* IrAl [Pm-3m], free-standing 1.91 nm thick (110) film, 9 atomic layers, 300 K, current along [1-10]: r2SCAN (remark: not checked against measurements) width-normalized ballistic conductance 6.48 G₀/nm, ballistic conductance per unit cross-sectional area 0.263 ×10¹⁵ S/m², per-area ballistic conductance ratio (G/A)/(G/A)_bulk 0.860, fraction of bulk conductivity at the same constant scattering time 0.794
* TiN [Fm-3m], free-standing 0.45 nm thick (110) film, 3 atomic layers, 300 K, current along [001]: PBEsol on rescaled r2SCAN geometries (remark: not checked against measurements) ballistic conductance per unit width at E − E$_{F}$ = -0.2 eV 4.36 G₀/nm, ballistic conductance per unit width at E − E$_{F}$ = -0.1 eV 4.63 G₀/nm, ballistic conductance per unit width at E − E$_{F}$ = +0.1 eV 4.68 G₀/nm, ballistic conductance per unit width at E − E$_{F}$ = +0.2 eV 4.44 G₀/nm
* Pd$_{2}$Si [P$\bar{6}$2m], freestanding 0.56 nm thick membrane with (10$\bar{1}$0) surface orientation, made, 7 atomic planes, Pd termination top and bottom, bulk-truncated d$_{12}$(Pd–Si) = 0.34 Å, 300 K, I ∥ [1$\bar{2}$10]: r2SCAN (remark: not checked against measurements) ballistic conductance per unit width at E − E$_{F}$ = -0.2 eV 3.51 G₀/nm, ballistic conductance per unit width at E − E$_{F}$ = -0.1 eV 3.04 G₀/nm, ballistic conductance per unit width at E − E$_{F}$ = +0.1 eV 2.11 G₀/nm, ballistic conductance per unit width at E − E$_{F}$ = +0.2 eV 2.07 G₀/nm
* Mo [Im$\bar{3}$m], freestanding 0.63 nm thick membrane with (100) surface orientation, made, conduction along [001] at 300 K, 4 atomic planes thick: r2SCAN (remark: not checked against measurements; magnetic here, unlike the bulk, perhaps spuriously; functionals differ widely on its moments) ballistic conductance per unit width at E − E$_{F}$ = -0.2 eV 11.0 G₀/nm, ballistic conductance per unit width at E − E$_{F}$ = -0.1 eV 10.2 G₀/nm, ballistic conductance per unit width at E − E$_{F}$ = +0.1 eV 9.35 G₀/nm, ballistic conductance per unit width at E − E$_{F}$ = +0.2 eV 8.76 G₀/nm
* RhAl [Pm-3m], free-standing 0.42 nm thick (110) film, 2 atomic layers, 300 K, current along [001]: PBEsol + non-self-consistent spin-orbit coupling on rescaled r2SCAN geometries (remark: not checked against measurements) width-normalized ballistic conductance 4.70 G₀/nm, ballistic conductance per unit cross-sectional area 0.867 ×10¹⁵ S/m², per-area ballistic conductance ratio (G/A)/(G/A)_bulk 1.81, fraction of bulk conductivity at the same constant scattering time 1.19
* TaN [P$\bar{6}$m2], freestanding 0.51 nm thick membrane with (10$\bar{1}$0) surface orientation, made, asymmetric slab of 4 atomic layers, Ta-terminated top surface, T = 300 K, transport along [1$\bar{2}$10]: r2SCAN (remark: not checked against measurements; a lower magnetic state may have been missed) ballistic conductance per unit width at E − E$_{F}$ = -0.2 eV 6.23 G₀/nm, ballistic conductance per unit width at E − E$_{F}$ = -0.1 eV 5.61 G₀/nm, ballistic conductance per unit width at E − E$_{F}$ = +0.1 eV 5.10 G₀/nm, ballistic conductance per unit width at E − E$_{F}$ = +0.2 eV 5.47 G₀/nm
* CuAl$_{2}$ [I4/mcm], freestanding 1.98 nm thick membrane with (110) surface orientation, made, 19 atomic planes, Al termination top and bottom, bulk-truncated d$_{12}$(Al–Cu) = 0.77 Å, 300 K, I ∥ [1$\bar{1}$$\bar{1}$]: RPBE on rescaled r2SCAN geometries (remark: not checked against measurements) width-normalized ballistic conductance 23.3 G₀/nm, ballistic conductance per unit cross-sectional area 0.896 ×10¹⁵ S/m², per-area ballistic conductance ratio (G/A)/(G/A)_bulk 0.922, fraction of bulk conductivity at the same constant scattering time 0.775
* Rh [Fm-3m], free-standing 2.29 nm thick (110) film, 17 atomic layers, 300 K, current along [1-10]: RPBE on rescaled r2SCAN geometries (remark: not checked against measurements; functionals differ widely on its moments) width-normalized ballistic conductance 51.5 G₀/nm, ballistic conductance per unit cross-sectional area 1.72 ×10¹⁵ S/m², per-area ballistic conductance ratio (G/A)/(G/A)_bulk 0.762, fraction of bulk conductivity at the same constant scattering time 0.597